Computed values

LaYO3 in P3m1, -0.75% equibiaxial strain in (0001)
functional: TASK
calculated E_g: 5.53 eV

ScSeO in Cmce
functional: DFT-PBEsol
calculated E_g: 0.00 eV

CaZrF6 in R-3
functional: DFT-HSE06
calculated E_g: 9.26 eV

ordered Sr0.5Ba0.5O2 in C2, using the SrCaO4 cell parameters
functional: r²SCAN+rVV10
calculated E_g: 3.11 eV

MgSe in P42/mnm, +3.38% shear, axes [001] and [110]
functional: DD-r²SCANH
calculated E_g: 4.47 eV
experimental value: unstrained MgSe (zinc blende, F-43m): band gap 4.05 eV (300 K)

CaCu in Cmcm
functional: BEEF-vdW
calculated E_g: 0.00 eV

GeBr2 in P-3m1
functional: SCAN0
calculated E_g: 3.72 eV

ordered AlP0.25As0.75 in R3m, +2% biaxial strain parallel to (0001), zero out-of-plane strain
functional: PBEsol+D3(BJ)
calculated E_g: 1.37 eV